Computed values

compound  space group  case  method  lattice parameter a [Å]  lattice parameter b [Å]  c lattice constant [Å]  mass density [g/cm^3]  mean nearest-neighbour (NN) spacing [Å]  min. Sn–1NN distance [Å]
Ni3Sn2Sb2  Cm  +1% biaxial strain in the (001) plane  LDA  12.16  4.031  5.160  8.885  2.554  2.511